Computed values

Crystal; Space group; System; experiment; Method; Remark; Formation energy from the elements [eV per atom]
orthorhombic PdPt2Te3; Cmc21, orthorhombic; -; -; PET-OMat-S (machine-learned potential); -; -0.28
cubic PdMg3; Pm-3m, cubic; -; -; LAK; -; -0.32
MgSnH3; Cmcm; -; -; LDA; doubtful: it includes the strain energy of another functional's geometry; 0.16
monoclinic ScGeSbTe4; P2, monoclinic; -; -; PET-OMat-S (machine-learned potential); -; -0.38
orthorhombic Ag6AlBi; Pmm2, orthorhombic; -; -; GGA-PBEsol; doubtful: it includes the strain energy of another functional's geometry; 0.02
trigonal Cd6SSe3Te2; P3m1, trigonal; -; -; GGA-PBEsol; -; -0.40
orthorhombic SrZrSi2; Amm2, orthorhombic; -; -; GGA-PBEsol; -; -0.49
tetragonal tantalum(IV) iodide; P4/mcc, tetragonal; -; -; GGA-PBE; -; -0.51
trigonal ordered Ge0.5Si0.5C; P3m1, trigonal; -; -; GGA-PBE; doubtful: it includes the strain energy of another functional's geometry; 0.09
tetragonal LiZnH2; P4/mmm, tetragonal; -; -; GGA-PBEsol; -; -0.04
RuTiV2O8; Imm2; -; -; GGA-PBE; doubtful: it includes the strain energy of another functional's geometry; -2.13
NiCl2; -; sheet; -; revPBE; -; -0.69
cubic Mn3SnC; Pm-3m, cubic; -; -; GGA-PBE; -; -0.06
hexagonal Na6SiS; P-6m2, hexagonal; -; -; GGA-PBEsol; -; -0.27
tetragonal AuInO2; P4/mmm, tetragonal; -; -; r²SCAN; doubtful: it includes the strain energy of another functional's geometry; -0.34
cubic Mn3AlC; Pm-3m, cubic; -; -; r²SCAN; -; -0.21
hexagonal Rh6PbGe; P-6m2, hexagonal; -; -; SevenNet-0 (machine-learned potential); -; -0.07
rhombohedral WTaC2; R-3m, rhombohedral; -; -; LDA; -; -0.24
monoclinic ordered Sc0.8In0.2N; C2/m, monoclinic; -; -; GGA-PBE; -; -1.43
NbTa3Ge4; Pmmm; -; -; GGA-PBE; -; -0.09
trigonal Zr3Nb3C4; P3m1, trigonal; -; -; GGA-PBEsol; -; -0.57
tetragonal MnFeAs; P4/nmm, tetragonal; -; -; PET-OMat-S (machine-learned potential); -; -0.17
rhombohedral AuCu3O2; R-3m, rhombohedral; -; -; r²SCAN+D4; doubtful: it includes the strain energy of another functional's geometry; -0.38
Sr2ZrTiO6; Pmm2; -; -; GGA-PBEsol; -; -3.30
monoclinic MoTi2NbN4; P2/m, monoclinic; -; -; PET-MAD-S 1.6 (machine-learned potential); -; -1.37
ZrRuB; P-62m; -; -; r²SCAN; doubtful: it includes the strain energy of another functional's geometry; -0.76
hexagonal TaWB4; P-6m2, hexagonal; -; -; WC; doubtful: it includes the strain energy of another functional's geometry; -0.53
orthorhombic ditantalum pentoxide; Pmmn, orthorhombic; -; Ta2O5 (phase not stated): formation enthalpy = -2090 kJ/mol (298 K); vdW-DF2; -; -3.21
delta′-NbN; P63/mmc; -; NbN (hexagonal): formation enthalpy = -56.8 kcal/mol, or -1.23 eV/atom; GGA-PBE; doubtful: it includes the strain energy of another functional's geometry; -1.15
monoclinic Li3CoNi4O8; C2/m, monoclinic; -; -; PBE+U; -; -1.51
tetragonal LaAlSe3; I-4m2, tetragonal; -; -; GGA-PBE; -; -1.30
fluorite-type nickel disilicide; -; -; formation enthalpy = -92.9 kJ/mol (298 K); AM05; -; -0.48